K3PO2S2 (Pnma), gap: G0W0 / the Bethe-Salpeter equation (on r²SCAN's bands) / BSE binding energy of the lowest singlet exciton 1.437 eV / E(first bright exciton) − E(S1) 6 meV / energy difference ΔE between the first non-dark singlet state and the lowest singlet state 6 meV / total oscillator strength of the lowest bright exciton 0.22 per nm³ / oscillator strength f of the lowest-energy bright exciton, maximized over light polarization 0.7 per nm³ / energy of the lowest singlet exciton relative to the lowest triplet 526.3 meV
NaCoBeH6 (P3m1) / GGA-PBEsol / net magnetic moment μ 0.00 μB/atom
MgHgIn (Imm2) / r²SCAN / total solar absorptance of a smooth, flat surface 17 % / plasmonic FOM (−Re ε/Im ε) at 300 nm 3.45 / reflectivity R(λ = 300 nm) 84 % / daylight transmittance at a film thickness of 10 nm 15 % / ΔR between polarizations at 300 nm 6 points / middle principal plasma frequency normalised by the highest 0.96
gasparite-(La) (LaAsO4) / r²SCAN / net magnetic moment μ 0.00 μB/atom